DFT results

With r2SCAN+rVV10, we obtain for one Nb atom on free-standing graphene with a Stone-Wales defect (at the energy maximum along the penetration reaction coordinate) (remark: the spin state depends on the k-mesh) a Hirshfeld moment of Nb of 0.59 μB and a net spin moment of 0.98 μB.